Compound & System & Theory & Remark & Result \\
\hline
clean TiN(100) surface & ordered monolayer of the thiol C10H5F17S (R-SH → RS* + ½ H2, R = 1H,1H,2H,2H-perfluorodecyl), molecular coverage 3.2 nm⁻², 2 per periodic cell & BEEF-vdW on rev-vdW-DF2 geometries & not checked against measurements & average reaction energy per adsorbate (uncoated surface and gas as reference, negative = favourable) -1.83 eV; bare-substrate work function 3.14 eV \\
isolated slab with 6 metal-atom layers built from bulk non-polar Pbcn ZrO2 in the (001) orientation & 1 adsorbed H2O per face per 28 Å² surface unit cell, indices based on a 5.0 × 5.6 × 5.2 Å unit cell & HSE06 on r²SCAN+rVV10 geometries & not checked against measurements; the Pbcn crystal isn't quite a minimum; it may have no barrier to the lower form; sensitive to the arrangement of H; only metastable; the k-mesh can miss a band edge & Eea relative to the bulk conduction-band edge (mean of both sides) 1.29 eV \\